{"formula": "YSc2", "sg": "C2/m, no. 12", "xc": "DFT (r2SCAN)", "shear modulus μ [GPa]": 29.8, "Young modulus [GPa]": 74.4, "ν": 0.25, "D_calc [g/cm^3]": 3.57, "bulk modulus B [GPa]": 48.7, "universal elastic anisotropy index": 0.21}
{"formula": "TmRu2Si2", "sg": "I4/mmm, no. 139", "xc": "DFT (r2SCAN)", "Tm 5d orbital occupancy per atom": 1.9, "normalized first moment of the occupied Tm 5d projected density of states about E_F [eV]": -2.89, "Ru 4d orbital occupancy per atom": 7.6, "normalized first moment of the occupied Ru 4d projected density of states about E_F [eV]": -2.52, "Si 3p orbital occupancy per atom": 2.8, "normalized first moment of the occupied Si 3p projected density of states about E_F [eV]": -3.66}
{"formula": "SrMnRuGe2", "sg": "I-4m2", "xc": "DFT (r2SCAN)", "Im ε_inter at ħω = 0.5 eV": 25, "Im ε_inter at ħω = 0.75 eV": 15, "Im ε_inter at ħω = 1 eV": 16, "Im ε_inter at ħω = 1.25 eV": 16, "Im ε_inter at ħω = 1.5 eV": 19, "Im ε_inter at ħω = 2 eV": 15}
{"formula": "ZnC4N2S4O8F12", "sg": "P21/c", "xc": "r²SCAN+rVV10", "pressure derivative of the band gap [meV/GPa]": 65.1, "theoretical volume deformation potential of the band gap a_V [eV]": -1.00, "theoretical direct band gap deformation potential ∂E_g,dir/∂ln V [eV]": -1.09, "bulk modulus B [GPa]": 15.4}
{"formula": "CrPd2Pt8", "sg": "C2/m", "xc": "DFT (r2SCAN)", "shortest Cr–Pt bond length [Å]": 2.68, "minimum Pt–Pt interatomic distance [Å]": 2.72, "shortest Pd–Pt bond length [Å]": 2.75}
{"formula": "CsKGeTeS2", "sg": "C2/m, no. 12", "xc": "r²SCAN+rVV10", "magnitude of e²qQ/h at the K site [MHz]": 1.64, "highest K NQR frequency [MHz]": 0.871, "zz component of the Ge electric-field-gradient tensor in its principal axis system [×10²¹ V/m²]": -8.28, "EFG asymmetry parameter η at the Ge site": 0.86, "magnitude of e²qQ/h at the Ge site [MHz]": 39.2, "highest Ge NQR frequency [MHz]": 6.13}
{"formula": "Hf2AgZn16", "sg": "R3m, no. 160", "xc": "DFT (r2SCAN)", "Hf 5d projected DOS at the Fermi level (states/eV per Hf atom)": 0.84, "Ag 4d projected DOS at the Fermi level (states/eV per Ag atom)": 0.024, "Zn 3d projected DOS at the Fermi level (states/eV per Zn atom)": 0.006}
{"formula": "FrCeS2", "sg": "R-3m, no. 166", "xc": "r²SCAN+rVV10", "enthalpy of formation [eV per atom]": -2.08}